TiCo7 (P-6m2), -0.75% biaxial strain in the (0001) plane by DFT-PBEsol (remark: doubtful) -> near-Fermi-level density of states (DOS, window half-width ≈ 0.2 eV) 1.110 states/eV per atom, spin polarisation in the vicinity of the Fermi level -51.21 %, largest atomic spin magnetic moment 1.409 μB, elastic strain energy 1.796 meV per atom, mean in-plane normal stress in the tension-positive convention -3.573 GPa
tetragonal Nb2Au3 (I4/mmm, tetragonal) by SCAN -> near-Fermi-level density of states (DOS, window half-width ≈ 0.2 eV) 0.619 states/eV per atom